Simulation summary

| Crystal | Case | Theory | Remark | Product bond length r(H–Ge) for the newly formed bond [Å] |
|---|---|---|---|---|
| otherwise adsorbate-free Si(001)(2×1) whose topmost atomic layer is Ge | reaction CH2* → CH* + H* (decomposition of an adsorbed fragment; the group's H moves to a surface Ge atom that is three or more bonds from its site) bridging neighbouring atoms of two dimers in one row (Ge and Ge), simulation box cross-sectional area: 2.36 nm2 | r2SCAN+rVV10 | a state with two lone dangling bonds may have a lower, spin-polarized form; the surface rearranged as it relaxed | 1.54 |